DFT results

Calculations on tetragonal AgCuGa2Se4 (#121) with GW (G0W0@HSE06) yield a computed direct gap Eg,dir of 0.919 eV. Calculations on 8H-zinc sulfide (+0.8% (11-20) biaxial strain) with DFT (r2SCAN) yield an elastic strain energy of 1.105 meV atom⁻¹ and a ⟨σ∥⟩ (tension positive) of 1.129 GPa. With TASK, we obtain for rhombohedral ordered Sc0.5In0.25Al0.25N (#160) an electron band mass of 0.51 mₑ. With DFT (PBEsol), we obtain for cubic TiTaMnNi (#216) a ΔEf of -0.3 eV/atom. With DFT (r2SCAN), we obtain for monoclinic In2Ga (#12) (same cell size and shape as In2Sn) (remark: doubtful) a DOS near EF (about ±0.2 eV) of 0.453 states/eV per atom. With DFT (r2SCAN), we obtain for hexagonal CoSe (cobalt(II) selenide) (#194) (remark: doubtful) a ⟨vF⟩ of 3.303 10⁵ m/s. With MACE-MPA-0 (machine-learned potential), we obtain for orthorhombic MgAgO2 (#65) a ΔEf of -1.4 eV/atom. With PET-OMat-S (machine-learned potential), we obtain for rhombohedral BaZrP2 (#166) a mean atomic volume of 25 Å^3/atom. Calculations on tetragonal ordered In0.4Al0.6P0.2As0.8 (#119) with DFT (r2SCAN) yield an electron band mass of 0.12 mₑ. Calculations on Cs2CdZrO4 (I-4) with DFT (r2SCAN) yield a mean atomic volume of 22 Å^3/atom. With DFT (r2SCAN), we obtain for SrCuBiSe3 (P21/m) an electron band mass of 0.29 mₑ. With SevenNet-0 (machine-learned potential), we obtain for orthorhombic TaWTi (#38) an arithmetic mean of the Voigt and Reuss shear moduli of 36.50 GPa, a VRH Young's modulus of 103.4 GPa, a νH of 0.416, a longitudinal wave velocity of the polycrystalline aggregate of 4.330 km s⁻¹, a transverse wave speed cT in a polycrystalline solid of 1.643 km s⁻¹ and a Debye temperature from elastic wave velocities of 216.3 K.